[r2SCAN] Bi2MgO4 (C2/m): clamped-ion dielectric constant ε∞ for polaron modeling = 4.85, zero-frequency permittivity ε(0) used in polaron modelling = 27.6, average LO phonon energy = 54 meV